When a Ga atom (with a share of the trapped electrons; neighbours O at 1.89, 1.91 and 1.94 Å; nearest metal Zn at 2.55 Å; 1.39 Å from the defect) at an O vacancy (charge 0; the missing O was bonded to 2 In, 1 Ga and 1 Zn; nearest metals Ga at 1.4 Å, Zn at 1.6 Å, In at 2.5 Å, In at 2.9 Å and Ga at 3.1 Å) in InGaZnO4 (amorphous, low density, 5.53 g/cm³) is calculated with LAK on r2SCAN geometries (remark: such values missed their lab check; a learned potential made the glass; the sign means little, as η is near 1), the quadrupole interaction constant C_Q of the ⁷¹Ga nucleus is 16.5 MHz and the quadrupolar asymmetry parameter ηQ is 0.92.